r²SCAN+SOC predicts that a (110) slab of ScHfP2 in I4_1/amd (9.2 Å slab) has a near-Fermi-level density of states (DOS, window half-width ≈ 0.2 eV) of 0.329 states/eV per atom.

PBEsol+DMFT predicts that Li5CuO4 in C2/m has a maximum dynamically screened moment of a d shell in the paramagnetic state of 0.000 Bohr magnetons and a max. instantaneous d moment of 0.816 Bohr magnetons.